CoNiGeSi (space group P21/m), -2% biaxial strain in the (010) plane by MACE-MPA-0 (machine-learned potential) -> energy relative to the unstrained structure 4.177 meV/atom, mean in-plane stress σ_∥ (positive = tensile) -2.630 GPa
trigonal ScYAl2O6 (space group P-3m1), +1.6% (11-20) biaxial strain, out-of-plane dimension fixed by SevenNet-l3i5 (machine-learned potential) -> energy relative to the unstrained structure 7.155 meV/atom, mean in-plane stress σ_∥ (positive = tensile) 6.136 GPa